Calculated properties

## N5PSr4Ta2 [P1, no. 1], small pair separation
PET-OMAD-S (machine-learned potential) results
energy change ΔE on forming the pair from isolated defects: -0.628 eV

## CsNa2S2Se2Ta [Fmm2, no. 42]
B1WC results
theoretical Eg: 3.17 eV

## ordered GaAs0.8Sb0.2 [I-4, no. 82], neutral arsenic self-interstitial (As_i), periodic cell with 40 atoms
r2SCAN meta-GGA results
net spin magnetisation per cell: 1 Bohr magnetons
largest atomic spin magnetic moment: 0.258 Bohr magnetons

## zinc tin trioxide (ZnSnO3) [Pnc2, no. 30], (010) slab, 3.9 Å thick
HSE06 hybrid DFT results
surface energy per unit area: 1.26 J/m^2

## Sr2Pt3NiAl4 [P-4m2], neutral Al-on-Sr antisite, 30-atom cell
r2SCAN meta-GGA results
near-Fermi-level density of states (DOS, window half-width ≈ 0.4 eV): 0.502 states/eV per atom

## Al4AsGa4N7 [Cm, no. 8], neutral gallium vacancy (V_Ga) (site 1 of 4), 32-atom cell, μi = μi(pure element)
SevenNet-l3i5 (machine-learned potential) results
defect formation energy: -0.27 eV

## ordered W0.25Mo0.75SSe [P-6m2, no. 187]
DD-RSH-CAM results
theoretical largest gap near EF: 1.379 eV
theoretical electronic gap between occupied and empty levels: 1.379 eV

## AlHf8 [I4/mmm, no. 139], (001) slab, 6.4 Å thick
DFT (PBEsol) results
near-Fermi-level density of states (DOS, window half-width ≈ 0.2 eV): 1.138 states/eV per atom

## CoNdSb2 [P4/nmm, no. 129], (100) slab, 4.3 Å thick
DFT (PBEsol) results
surface energy per unit area: 0.85 J/m^2

## Ag3CaSr2 [P-3m1, no. 164], (10-10) slab, 4.6 Å thick
DFT-LDA results
near-Fermi-level density of states (DOS, window half-width ≈ 0.2 eV): 0.547 states/eV per atom

## La2ZnCrO6 [R-3], (11-20) surface, 5.5 Å film
r2SCAN meta-GGA results
remark: doubtful: the reference from which the result counts may be unsound
surface energy per unit area: 0.88 J/m^2

## Rb2SSe3SrZn2 [Cm, no. 8]
HSE06 hybrid DFT results
remark: doubtful: it includes the strain energy of another functional's geometry
formation energy referenced to the C2/m phases of Rb2SrZn2S4 and Rb2SrZn2Se4: 8.884 meV/atom

## tantalum monophosphide (TaP) [I4_1md, no. 109]
MS1 results
theoretical electronic gap between occupied and empty levels: 0.000 eV

## Pd5S2 [P-1, no. 2], neutral palladium vacancy (V_Pd) (3-fold site), supercell of 28 atoms, under sulfur-rich conditions
MACE-MPA-0 (machine-learned potential) results
defect formation energy: 0.10 eV

## Mg6S8Zr [I4/mmm, no. 139], phosphorus on the sulfur site (P_S) (6-fold site), 1/16 substitution
r2SCAN meta-GGA results
energy of substitution: 3.47 eV

## ZnTe [F-43m], Cr substituting for Zn, 1 in 16
r2SCAN meta-GGA results
theoretical largest gap near EF: 1.197 eV
theoretical electronic gap between occupied and empty levels: 0.000 eV
expt.: undoped ZnTe (F-43m): band gap = 2.28 eV (298 K)

## AlSc3Se4Te2 [C2, no. 5]
MACE-MPA-0 (machine-learned potential) results
S-wave velocity of the polycrystalline material: 2.335 km s⁻¹
elastic Debye temperature θD: 257.0 K

## α-PbO2-type tin(IV) oxide, molybdenum on the tin site (Mo_Sn), 1/8 substitution
revPBE0 results
theoretical electronic gap between occupied and empty levels: 2.044 eV
net spin magnetisation per cell: 2 Bohr magnetons
largest atomic spin magnetic moment: 1.270 Bohr magnetons

## BaCaMnTe3 [Cmcm, no. 63], antimony on the tellurium site (Sb_Te) (6-fold site), 1/18 substitution
DFT (PBEsol) results
remark: not the ground state
energy of substitution: 1.41 eV

## Ti2V2GeSi [P4mm], Mo substituting for V, 1 in 8
rev-vdW-DF2 results
remark: doubtful: it includes the strain energy of another functional's geometry
energy of substitution: 0.27 eV

## FeNi3 [P4/mmm, no. 123], (110) slab, 7.0 Å thick
EAM (force field) results
surface energy per unit area: 1.85 J/m^2

## HfIr2Zn [Fm-3m], Ga substituting for Zn, 1 in 8
SOGGA results
remark: doubtful
energy of substitution: -0.21 eV

## cadmium monosulfide (CdS) [Cm, no. 8]
r2SCAN meta-GGA results
lattice parameter along the a axis: 7.203 angstrom
b-axis length: 4.159 angstrom
length of lattice vector c: 20.48 angstrom

## Al2CaRh2 [P4/nmm, no. 129], (100) slab, 8.5 Å thick
r2SCAN meta-GGA results
surface energy per unit area: 1.51 J/m^2

## F9MnTi2 [P-3m1, no. 164]
r2SCAN meta-GGA results
largest atomic spin magnetic moment: 4.390 Bohr magnetons

## Sn2Ge3SSe4 [Cm], neutral Ge vacancy (site 1 of 3), 30-atom cell, from the pure elements
DFT (PBEsol) results
defect formation energy: 0.40 eV

## CaCoIrSi2 [I-4m2, no. 119], neutral interstitial oxygen (O_i), 25-atom cell, μi = μi(pure element)
DFT (PBEsol) results
defect formation energy: -1.77 eV

## NbW2MoS8 [Imm2], neutral S vacancy (site 2 of 4), 24-atom cell
GFN1-xTB (tight binding) results
near-Fermi-level density of states (DOS, window half-width ≈ 0.4 eV): 0.245 states/eV per atom

## MgTiTa2O8 [C2], neutral O vacancy (next to 1 Ta and 1 Ti), 24-atom cell, from the pure elements
DFT (PBEsol) results
defect formation energy: 5.23 eV

## rutile tungsten(IV) oxide [P4_2/mnm, no. 136], (101) slab, 7.1 Å thick
r2SCAN+SOC results
work function Φ: 3.83 eV
expt.: WO2 (P21/c): work function = 4.95 eV

## Au2InSb [Cm, no. 8]
SevenNet-l3i5 (machine-learned potential) results
V/N: 24.0 Å^3/atom

## BaPtTe [Cmcm, no. 63]
SOGGA results
theoretical Eg: 0.00 eV